DFT results

1. Cu5AsSe6 [C2/m], neutral vacant Se site (site 2 of 2), 36-atom supercell, referenced to the pure elements: PET-OMAD-S (machine-learned potential) formation energy 1.2 eV
2. WPd2 [Immm], neutral Pd on the W site, Pd-rich limit, 27-atom supercell: r²SCAN formation energy 0.0 eV
3. CdZrF6 [Fm-3m], neutral F interstitial, 32-atom cell, from the pure elements: HSE06 (remark: doubtful: it includes the strain energy of another functional's geometry) formation energy 0.9 eV
4. Mg4CdZn3O8 [Pm], neutral Mg vacancy (site 2 of 4), 32-atom cell, from the pure elements: PET-OMat-S+D3(BJ) (machine-learned potential) formation energy 8.2 eV
5. YCu2As2 [P-3m1], neutral vacant Y site, 30-atom supercell, referenced to the pure elements: GGA-PBEsol formation energy 4.9 eV
6. AlTiTaO6 [P4_2nm], neutral Ta on the Al site, 36-atom supercell, referenced to the pure elements: TM (remark: doubtful: it includes the strain energy of another functional's geometry) formation energy 2.5 eV
7. Mg3Al2Si3O12 [Ia-3d], neutral Al on the Si site, 80-atom supercell, referenced to the pure elements: PBEsol+D3(BJ) (remark: doubtful: it includes the strain energy of another functional's geometry) formation energy 2.7 eV
8. MgNi6Ga8 [R-3], neutral Ni on the Ga site (11-fold site), 30-atom supercell, referenced to the pure elements: GGA-PBEsol formation energy 1.2 eV
9. NbFeIrAl [F-43m], neutral vacant Ir site, 32-atom supercell, referenced to the pure elements: GGA-PBEsol formation energy 1.7 eV
10. Ba2Mg17 [R-3m], neutral Mg vacancy (12-fold site), 38-atom cell, Ba-rich: r²SCAN formation energy 1.0 eV
11. Zr3N2 [Immm], neutral vacant Zr site (site 1 of 2), Zr-rich limit, 35-atom supercell: r2SCAN+SOC formation energy 3.8 eV
12. InAlB2N4 [Pm], neutral Al on the In site, 32-atom supercell, referenced to the pure elements: LDA (remark: doubtful: it includes the strain energy of another functional's geometry) formation energy -3.5 eV
13. ScRhCu4 [F-43m], neutral Rh on the Cu site, 24-atom supercell, referenced to the pure elements: MACE-MPA-0 (machine-learned potential) formation energy 0.1 eV
14. Ta2RuCoSi2 [R-3m], neutral vacant Si site, 24-atom supercell, referenced to the pure elements: HSE06 (remark: doubtful: it includes the strain energy of another functional's geometry) formation energy 2.0 eV
15. Ti12PtIn3 [P4/mmm], neutral vacant Ti site (site 4 of 5), 32-atom supercell, referenced to the pure elements: SG4 (remark: doubtful: it includes the strain energy of another functional's geometry) formation energy 1.9 eV
16. BaCaAu2As2 [P-3m1], neutral Ca on the Ba site, 24-atom supercell, referenced to the pure elements: rev-vdW-DF2 (remark: doubtful: it includes the strain energy of another functional's geometry) formation energy 0.6 eV